## Co13Au2Ni12 (space group Cm), closely spaced dopants
r2SCAN meta-GGA results
d_min(Au–Au): 2.639 angstrom

## SrBi2HfS6 (space group R3)
r²SCANh results
calculated bandgap energy: 2.43 eV